DFT results

Within DFT (PBEsol), a (010) slab of TlSbSn2O6 in No. 38 (8.6 Å thick) is found to have an ionization potential (IP) of 5.3 eV. Within DFT-LDA, a nanosheet of BiSbTe2Se in No. 160 (1-layer) is found to have a calculated E_gap of 0.8 eV. A (110) slab of Cu4OSe in No. 215 (6.6 Å thick) was studied in DFT (PBE), where its ionization potential (IP) equals 5.1 eV. Zn substituting for Li (site 1 of 2) in Li2TaNbO6 in R3 (1 in 8) was studied in DFT (PBEsol) (remark: doubtful), where its net magnetic moment of the simulation cell (spin only) equals 0.231 μ_B and its highest spin magnetic moment among all atomic sites equals 0.045 μ_B. The (10-10) surface of Hf2TiC3 in P-3m1 (5.6 Å film) was studied in r2SCAN meta-GGA, where its density of states within about 0.2 eV of the Fermi energy equals 0.456 states/eV per atom. Within SevenNet-l3i5 (machine-learned potential), Ga2AlPAs2 in No. 8 is found to have a bulk elastic modulus of 67 GPa. Hg2ZnSeTe2 in I-4m2 was studied in DFT (PBE), where its calculated E_gap equals 0.0 eV. Within DFT (PBEsol), a (11-20) slab of Rb2PdC2 in No. 164 (10.7 Å thick) is found to have an electron affinity of 1.2 eV. Ba2SrTi3O9 in No. 65 was studied in MACE-MPA-0 (machine-learned potential), where its volume equals 13 Å3/atom. Within r2SCAN meta-GGA, V_O (q = 0) (site 1 of 6) in ordered Hf0.75Zr0.25O2 in No. 38 (24-site supercell, all Δμ = 0 relative to the elemental phases) is found to have a defect formation enthalpy ΔH_f of 6.5 eV. The (001) surface of MnFe2Co2 in C2/m (13.3 Å film) was studied in DFT (PBEsol), where its total magnetic moment per atom equals 2.2 Bohr magnetons per atom. Within PBE+D3(BJ), V_S (q = 0) (site 1 of 3) in HfZrS3Se in No. 156 (supercell size: 24 atoms) (remark: doubtful: the moment doesn't fit the electron count, so bands are partly filled on this k-mesh) is found to have a net magnetic moment of the simulation cell (spin only) of 1.125 μ_B and a highest spin magnetic moment among all atomic sites of 0.155 μ_B. The (11-20) surface of CuGaSSe in P3m1 (3.9 Å film) was studied in PET-OMAD-S (machine-learned potential), where its surface energy σ equals 0.2 J m-2. Within HSE06 hybrid DFT, a (001) slab of RbBiO2 in No. 15 (10.1 Å thick) is found to have a calculated E_gap of 3.2 eV. P_Si in SnGeSi in No. 164 (site fraction 1/8) was studied in DFT (PBE) (remark: doubtful: it includes the strain energy of another functional's geometry), where its substitution energy E_sub equals 0.3 eV. Within HSE06@PBE, a nanosheet of HfSSe in No. 156 (4-layer stack) (remark: doubtful: the k-mesh, or the interpolation on it, may be too coarse) is found to have an electron affinity of 4.7 eV.